Simulation summary

Calculations on the Si-Si pair ($\mathrm{Si_{Hf}}$–$\mathrm{Si_{Hf}}$) in baddeleyite-type hafnia (charge -1, spin 1/2, about C1 symmetry, nucleus: O with 1 Si at 1.68 Å and 2 Hf at 2.10 to 2.18 Å, 1.68 Å from the atom with the most spin) with r2SCAN on HSE06 geometries (remark: this charge is never the stable one) yield a ¹⁷O NQCC of -2.77 MHz and a Voronoi atomic spin population ρ of 0.055 electrons.